Calculated properties

rev-vdW-DF2//r2SCAN+rVV10 gives the reaction O-H* + WF6 → O-WF5* + HF (first ligand exchange) on amorphous InGaZnO4 with 6.9 OH per nm² (1.16 nm² cell) (remark: r2SCAN+rVV10 missed its lab check on barriers; a lower path may exist; one patch of a glass that a learned potential made; other bonds change too) an activation barrier (from the adsorbed state) of 0.33 eV, a transition-state energy (relative to the separated reactants) of -1.03 eV, a reverse barrier (from the adsorbed products) of 0.44 eV and an overall barrier (largest rise from any state to a later one, desorption included) of 0.75 eV.
optB88-vdW//rev-vdW-DF2 gives Ir(C2H4)2Cp adsorbed on Si-terminated IrSi(011) (axes b < a < c) (remark: the same calculation in rev-vdW-DF2 missed its lab check; an adsorbed state has a lower form, perhaps behind a barrier) a formation energy (against Ir(C2H4)2Cp(g)) of -1.20 eV and a formation energy (against Ir(s), CH4(g) and H2(g)) of 9.55 eV.
PBE0-D3(BJ) gives the gas-phase reaction CH2Cl2 → CH2Cl + Cl a bond dissociation enthalpy at 298 K of 325.1 kJ/mol and a reaction entropy at 298 K and 1 bar of 141 J/(mol K).
HSE06 + one-dimensional multiphonon theory gives the complex formed by P replacing Si and H at an interstitial site (P_Si–H_i) in 4H-CSi (space group P63mc, #186) (Si(h) site, total magnetization 1 μ_B (q = +1) and 0 μ_B (q = 0), metastable structure at q = 0) (remark: one charge is never the lowest (negative U); from an extrapolated curve; other routes probably dominate; such values missed their lab check badly, and real capture can be far faster) a direct multiphonon capture cross-section at 300 K (electron capture at charge +1) of 3e-20 cm², a direct multiphonon capture cross-section at 150 K (electron capture at charge +1) of 2.1e-20 cm², a direct multiphonon capture cross-section at 450 K (electron capture at charge +1) of 7.7e-20 cm², a direct multiphonon capture coefficient at 300 K (electron capture at charge +1) of 6e-13 cm³/s and an activation energy of the capture cross-section near 300 K (electron capture at charge +1) of 0.04 eV.
ωB97M-V//ωB97X-D3(BJ) gives the gas-phase ion-pair formation e⁻ + SiBr(NMe2)2 → Si(NMe2)2⁺ + Br⁻ + e⁻ (remark: not checked against measurements) a thermochemical threshold energy at 0 K of 6.38 eV.
r2SCAN meta-GGA gives Ti at an interstitial site (Ti_i) in baddeleyite-type HfO2 (remark: this charge state isn't settled) a Bader charge of the Ti atom (defect charge +2) of 1.65 e and a Bader charge of the Ti atom (defect charge 0) of 1.18 e.
LAK gives L12 LaSn3 (r2SCAN-optimized geometry) a mean Fermi velocity of 10.4 ×10⁵ m/s.
rev-vdW-DF2//r2SCAN+rVV10 gives the reaction [C5H7O2]* + Ru(dmbd)(CO)3 → [C5H7O2]Ru(dmbd)(CO)2* + CO (Ru(dmbd)(CO)3 = tricarbonyl(2,3-dimethylbutadiene)ruthenium) at a full inhibitor layer of acetylacetone (enol) (bound by Hacac → C5H7O2* + ½ H2; 2.5 per nm²), less one molecule per cell, on clean Ru(0001) (1.57 nm² of surface per supercell) (remark: not checked against measurements; other bonds change too) a reaction energy (from the separated reactants to the separated products) of 0.67 eV.